Calculated properties

HfSn3S3Se5 (Pm), -2.25% biaxial strain in the (001) plane, other dimensions held
functional: PBE+D3(BJ)
strain energy per atom: 11.44 meV per atom
mean biaxial stress (tension positive): -3.432 GPa

NbTaO<sub>5</sub> (Pm, monoclinic), -2.25% uniaxial strain along [100], other dimensions held
functional: DFT-PBE
strain energy per atom: 8.158 meV per atom
uniaxial stress (+ tensile, − compressive): -7.965 GPa